TaWCr2 (110) surface in Fm-3m, 4.3 Å film | HSE03+SOC | computed band gap: 0.00 eV